| Formula | Symmetry | Case | Theory | Remark | Result |
|---|---|---|---|---|---|
| (001)-oriented VMo4 surface | C2/m, #12 | film 5.3 angstroms in thickness | HSE03 | - | workfunction 3.75 eV |
| SnGeIn4Te8 | C2/m, #12 | free-standing 2D crystal, 2 layers thick | optB88-vdW | - | ionization potential (IP) 5.13 eV |
| VCr2AlB4 | Pmmm, #47 | N_i^{0} defect, 32-atom cell, μi = μi(pure element) | r2SCAN+rVV10 | - | defect formation energy 0.22 eV |
| K2PtIBr3 | Amm2, #38 | - | MACE-MPA-0+D3(BJ) (machine-learned potential) | - | E_f -1.30 eV/atom |
| Nb7Mo | P4/mmm | neutral Nb vacancy (site 3 of 4), 32-atom cell, Nb-rich | GGA-PBEsol | - | defect formation energy 2.94 eV |
| (010)-oriented PtSeTe surface | P2_1/m, #11 | film 9.8 angstroms in thickness | r²SCAN | doubtful: it includes the strain energy of another functional's geometry | γ_surf 0.88 J/m² |
| NiOsAl4B4 | P4/m, #83 | - | r²SCAN | - | E_f -0.23 eV/atom |
| Pt2Pd3Cu | P4/mmm, #123 | - | r2SCAN+SOC | - | electronic density of states near the Fermi level (within about 0.2 eV) 1.320 states/eV per atom |
| (101)-oriented Pd4Si surface | P4/nbm, #125 | film 9.1 angstroms in thickness | GGA-PBEsol | - | calculated band gap 0.00 eV |
| SnGe2Si3N8 | Imm2, #44 | V_Si^{0} defect (4-fold site), 28-atom cell, μi = μi(pure element) | vdW-DF-cx | doubtful: it includes the strain energy of another functional's geometry | defect formation energy 8.50 eV |
| Ru2Co5 | R-3m | - | AM05 | - | calculated band gap 0.00 eV |
| CaRu2As2 | I4/mmm | - | r²SCAN | - | calculated band gap 0.00 eV |
| (010)-oriented diiridium trisulfide surface | Pbcn, #60 | film 9.0 angstroms in thickness | HSE06 | - | calculated band gap 0.62 eV |
| Ti2ZnGa3 | P2/m | - | HSE12s | - | calculated band gap 0.00 eV |
| In4PSb3 | R3m | (11-20) surface, 4.5 Å film | HSE06 | doubtful: it includes the strain energy of another functional's geometry | γ_surf 0.34 J/m² |
| BeLa3AlS7 | P6_3, #173 | Bi_S defect (site 1 of 3), substitution level 1/28 | r²SCAN | - | cell spin magnetic moment 1 μB; largest atomic spin magnetic moment 0.193 μB |